With LDA, we obtain for orthorhombic Ti3Mo in No. 74 (remark: doubtful: it includes the strain energy of another functional's geometry) a relative energy vs. the Immm polymorph of 62.90 meV/atom.
Calculations on tetragonal AuLi2 in No. 141 with PET-OMAD-S (machine-learned potential) yield a relative energy vs. the Immm polymorph of 30.62 meV/atom.
With HSE06, we obtain for orthorhombic Pb2SnS3 in No. 59 a relative energy vs. the Immm polymorph of -8.26 meV/atom.